First-principles data

Q: What does DFT (LDA) give for CsNaMg2As2 (P4mm) (remark: doubtful)?
A: The average high-frequency dielectric constant is 7.863 and the zero-frequency electronic refractive index (directional average) is 2.804.